DFT results

orthorhombic H<sub>5</sub>NCl<sub>2</sub> (Imm2)
functional: LDA
mean atomic volume: 12.5 Å^3/atom